Computed values

Within HSE12, MgAgSe2O6 [C2/m] (-1.2% uniaxial strain along [100]) is found to have an electronic DOS in a window of about ±0.2 eV centered on the Fermi energy of 0.144 states/eV per atom, an energy relative to the unstrained structure of 0.213 meV/atom and a uniaxial stress (+ tensile, − compressive) of -0.366 GPa.
HfTa3Rh4 [Cm] (+1.6% biaxial strain in the (001) plane, other dimensions held) was studied in optB86b-vdW, where its electronic DOS in a window of about ±0.2 eV centered on the Fermi energy equals 0.820 states/eV per atom.
Within DFT-r2SCAN, AsLaORh [P4/nmm, #129] is found to have an electronic DOS in a window of about ±0.2 eV centered on the Fermi energy of 0.537 states/eV per atom.
Within DFT-PBEsol, Ca2PdZn2 [Immm, #71] is found to have an electronic DOS in a window of about ±0.2 eV centered on the Fermi energy of 0.575 states/eV per atom, a G_Hill of 23.26 GPa, an E_VRH of 61.06 GPa, a polarization-averaged intraband plasma energy of 4.646 eV, an orientation-averaged ρλ product of 13.45 10⁻¹⁶ Ω m² and a VRH Poisson's ratio of 0.313.